First-principles data

Task: estimate the HSE06 hybrid DFT result for interstitial N in 4H-SiC [P63mc] (4H polytype, charge 0, spin 1/2, about Cs symmetry, nucleus: Si with 4 C at 1.79 to 1.88 Å, 1.79 Å from the atom with the most spin, mean of 2 alike) (remark: the isotropic part lacks core polarization).
Answer: A_iso(²⁹Si) 35.3 MHz and A_dip(²⁹Si) (A∥ = A_iso + 2A_dip) 0.96 MHz

Task: estimate the DD-PBE0 on HSE06 geometries result for the Te–vacancy pair in c-Si (charge -1, spin 1/2, about Cs symmetry, nucleus: Si with 3 Si at 2.36 to 2.40 Å, with the most spin, mean of 2 alike) (remark: the isotropic part lacks core polarization).
Answer: A_iso(²⁹Si) -307 MHz and A_dip(²⁹Si) (A∥ = A_iso + 2A_dip) -21.3 MHz

Q: What does PBEsol on HSE06 geometries give for a defect pair of Si on the N site and the O interstitial in β-Si3N4 (charge 0, spin 1/2, on the N site with 3 Si at a mean 1.74 Å, about C1 symmetry, nucleus: Si with 3 N at 1.75 to 1.78 Å and 1 Si at 2.27 Å, 2.27 Å from the atom with the most spin) (remark: this charge is never the stable one; the isotropic part lacks core polarization)?
A: The A_iso(²⁹Si) is 31.1 MHz and the A_dip(²⁹Si) (A∥ = A_iso + 2A_dip) is 2.40 MHz.

Q: What does DD-PBE0 on HSE06 geometries give for As on the Si site in alpha-quartz SiO2 [P3221, no. 154] (charge 0, spin 1/2, about C2 symmetry, nucleus: Si with 4 O at 1.61 to 1.62 Å, 4.73 Å from the atom with the most spin, mean of 2 alike) (remark: this charge is never the stable one; the isotropic part lacks core polarization)?
A: The A_iso(²⁹Si) is 0.43 MHz and the A_dip(²⁹Si) (A∥ = A_iso + 2A_dip) is -0.14 MHz.